Simulation summary

bixbyite In2O3 (Ia-3), F on O's site next to Mg on In's site, charge +1, spin 1/2, on the In site with 6 O at a mean 2.18 Å, about C1 symmetry, nucleus: In with 6 O at 2.14 to 2.19 Å, 2.19 Å from the atom with the most spin
functional: DD-PBE0 on HSE06 geometries
remark: the isotropic part lacks core polarization
¹¹⁵In isotropic hyperfine constant: -125 MHz
axial hyperfine parameter b for indium-115 (with A∥ = a + 2b): -3.27 MHz

InGaZnO4 (P2/m), Al on Ga's site next to interstitial O, Ga and Zn ordered in rows, charge +1, spin 1/2, about Cs symmetry, nucleus: In with 6 O at 2.16 to 2.24 Å, 4.62 Å from the atom with the most spin
functional: r²SCAN on HSE06 geometries
remark: the isotropic part lacks core polarization
¹¹⁵In isotropic hyperfine constant: -18.4 MHz
axial hyperfine parameter b for indium-115 (with A∥ = a + 2b): 0.20 MHz